Compound & Symmetry & Functional & Result \\
\hline
Re₂WMg₂O₁₂ & P2₁/c & DFT (r2SCAN) & density 4.61 g/cm³; energy above competing phases 29 meV/atom; cohesive energy 5.80 eV/atom \\
NaTi3N4 & Cmmm & DFT (r2SCAN) & net moment 0.00 μB per atom \\